(2×2)-O/Ru(0001) (0.25 ML, hcp hollow), B atom (bonded to 3 C, and to O of the surface) of intact adsorbed BMe3, coverage 0.99 per nm²
functional: r2SCAN+rVV10
shortest B-C bond distance: 1.61 Å
longest B-C bond distance: 1.64 Å
length of the B-O bond to the substrate: 1.64 Å
height above the topmost non-hydrogen atom of the adsorbate-free surface: 1.6 Å